When an atomically thin sheet of Mn3Te8V is calculated with BEEF-vdW, the density of states within about 0.4 eV of the Fermi level is 0.528 states/eV per atom, the spin polarisation near the Fermi level is 39.82 % and the largest spin moment on one atom is 3.215 μB. We ran HSE06 on Zn3Al2Se6 (R3) and found that its formation energy is -0.92 eV per atom. When a (010) surface slab of Ag3Mg2O6Pt (thickness ≈ 14 Å, indexed as {11-20} in the underlying hexagonal cell) is calculated with HSE06, the work function is 5.35 eV. We ran r2SCAN on O6ScTaTi(1 0 0) surface (P42nm, tetragonal) (9.4 Å thick layer) and found that its mean distance to the nearest neighbour is 1.906 Å, its distance between the film's outermost nuclei is 9.180 Å and its shortest distance between two atoms is 1.762 Å.